DFT results

Crystal	System	Method	Remark	Entropy of the singlet transition state for step 2 of 2 relative to the separated reactants at 298 K and 1 bar [J/(mol K)]	Zero-point correction to the barrier measured from the separated reactants for step 2 of 2 on the singlet pathway [kJ/mol]
the gas-phase protolysis Ni(Me-amd)2 + HI → Ni(Me-amd)I + HMe-amd	HMe-amd: N,N'-dimethylacetamidine, Me-amd: N,N'-dimethylacetamidinate	ωB97X-D3(BJ)	spin-contaminated	-163.5	21.5